Simulation summary

PCl$_{5}$ (phosphorus(V) chloride) in C2/m, monoclinic by r2SCAN+D4 => net spin moment 0.00 μB/atom